{"compound": "Cr3Te2Se2", "space_group": "C2/m", "system": "spins alternating (010) planes", "method": "OFR2", "D(E) averaged from about 0.4 eV below to about 0.4 eV above E_F [states/eV per atom]": 0.379, "maximum local spin moment [μ_B]": 3.355}
{"compound": "MnFeGe (manganese iron germanide)", "space_group": "Pmmn", "system": "+1.6% biaxial strain in the (001) plane", "method": "PBEsol", "net magnetic moment μ [μB per atom]": 1.6}
{"compound": "LaZnHfAs3 (lanthanum zinc hafnium arsenide)", "space_group": "P21/m", "system": "+2.4% uniaxial strain along [001]", "method": "PET-MAD-S 1.6 (machine-learned potential)", "strain energy [meV per atom]": 2.306, "applied uniaxial stress (σ > 0 for tension) [GPa]": 1.403}
{"compound": "CIN", "space_group": "Pmmn", "method": "PBEsol+D3(BJ)-ATM", "cell volume per atom [A^3/atom]": 24}